We ran ωB97M-V//ωB97X-D3(BJ) on the gas-phase dissociative ionization e⁻ + SbH2(SiMe3) → SbH(SiMe3)⁺ (rearranged) + H + 2 e⁻ (remark: not checked against measurements) and found that its thermochemical threshold energy at 0 K is 10.30 eV.
When the surface dissociation step AlF₃* + * → AlF₂* + F* on Al/Co-terminated CoAl(110) is calculated with harmonic transition-state theory on optB88-vdW//rev-vdW-DF2 (remark: the same calculation in rev-vdW-DF2 missed its lab check on barriers), the log10 of the forward rate constant in s⁻¹ (200 °C) is 6.2, the log10 of the forward rate constant in s⁻¹ (300 °C) is 7.4, the log10 of the forward rate constant in s⁻¹ (400 °C) is 8.3, the log10 of the backward rate constant in s⁻¹ (300 °C, per site at unit coverages) is 11.5 and the log10 of the reaction probability per collision from the gas (300 °C) is 0.0.
When Ru-site Te at the (111) ISF in Ru (Fm3̄m) (vs. its position in the bulk host) is calculated with r2SCAN (VASP) (remark: not checked against measurements; the reference site may not be converged), the site energy (1.1 Å from the fault's middle, in hexagonal stacking) is 0.852 eV, the site energy (3.2 Å from the fault's middle, in cubic stacking) is 0.294 eV, the site energy (5.4 Å from the fault's middle, in cubic stacking) is -0.026 eV and the site energy (9.8 Å from the fault's middle, in cubic stacking) is -0.045 eV.
When the reaction O-H* + SiMe3(OEt) → O-SiMe2(OEt)* + CH4 (first ligand exchange) on amorphous SiO2 with 4.1 OH per nm² (1.45 nm² cell) is calculated with ωB97M-V//r2SCAN+rVV10 (remark: not checked against measurements; one patch of a glass that a learned potential made), the adsorption energy before reaction (negative if bound) is -1.10 eV, the reaction energy (from the separated reactants to the separated products) is -1.72 eV, the reaction energy (from the separated reactants to the separated products, at the best site found) is -2.19 eV, the reaction energy (from the separated reactants to the adsorbed products, before desorption) is -1.86 eV and the desorption energy of the gaseous product is 0.14 eV.
We ran DD-r2SCAN on Au in an interstitial position (Auᵢ) in sapphire (Al₂O₃) (N↑ − N↓ equivalent to 1 μB at q = 0 and 0 μB at q = -1) (remark: one charge is never the lowest (negative U); such values missed their lab check) and found that its relaxation energy (charge 0, from the geometry of charge -1) is 1.85 eV and its relaxation energy (charge -1, from the geometry of charge 0) is 1.61 eV.
We ran ωB97X-D3(BJ) on gaseous AlMe2(nPr) (name: dimethyl(propyl)aluminium) and found that its zero-point energy is 4.478 eV.
When the surface dissociation step HCHO* + * → HCO* + H* on Al/Ni-terminated NiAl(110) is calculated with rev-vdW-DF2, the C-H distance in the transition state (breaking bond) is 1.73 Å, the magnitude of the transition state's imaginary frequency (rigid slab) is 667 cm-1, the net Bader charge on the adsorbate in the transition state is -1.00 e and the zero-point correction to the forward barrier is -0.16 eV.
When gaseous AlCl2(NMe3) (name: dichloro(trimethylamine)aluminium) is calculated with ωB97M-V without VV10//ωB97X-D3(BJ) (remark: not checked against measurements), the mean static electronic polarizability is 16.2 Å³.
We ran PBEsol ΔSCF on HSE06 geometries on an O atom (bonded to 1 Si at 1.68 Å and 2 Al at 1.91 to 1.99 Å; 1.8 Å from the defect's centre; 1.2 Å into the amorphous Al2O3 from the interface) at an O vacancy (charge 0; 0.2 Å into the amorphous Al2O3 from the interface) in a stack of Si(001)–Al₂O₃ interface (remark: atoms' shifts narrowly missed their lab check; one small model of the interface; includes a wider rearrangement of the stack) and found that its core-level O 1s binding-energy shift (relative to the mean line inside the amorphous Al2O3 without the defect) is -0.28 eV, its initial-state part of the O 1s shift (relative to the mean line inside the amorphous Al2O3 without the defect) is 0.57 eV and its final-state (screening) part of the O 1s shift (relative to the mean line inside the amorphous Al2O3 without the defect) is -0.85 eV.
When S_Al at the Σ5 (310)[001] STGB of CsCl-type RhAl (X_Al substitutional at the GB, distance to GB plane 0.2 Å, one X atom per 0.84 nm²) is calculated with DFT (r2SCAN) (remark: not checked against measurements; the solute relaxes over 1 Å off that site), the segregation energy from a substitutional site in bulk RhAl (negative if bound) is -1.94 eV.
We ran CCSD(T)//ωB97X-D3(BJ) on the gas-phase dissociation GaH2(SiMe3) → GaH2 + SiMe3 (remark: not checked against measurements) and found that its bond dissociation energy at 0 K is 2.98 eV.
When an isolated P⁰–Ta⁰ atom pair (lowest-energy spin-unrestricted solution found) is calculated with scalar-relativistic LDA (remark: unlike r2SCAN's), the net number of unpaired spins (1.4 Å apart) is 2.